CdI2-type nickel dioxide, +1.6% uniaxial strain along [1-100]; HSE06+D3 (remark: without LO-TO splitting); highest-frequency Γ mode without LO–TO splitting 703 cm⁻¹
ordered In₀.₆Al₀.₄N (R3m); r2SCAN meta-GGA; E_form -0.6 eV atom⁻¹
Al₅As₅GaP (P3m1); GFN1-xTB (tight binding) (remark: without LO-TO splitting); highest-frequency Γ mode without LO–TO splitting 416 cm⁻¹
intermetallic Nb₂Ru (P3̄m1); HSE06 hybrid DFT; E_form -0.4 eV atom⁻¹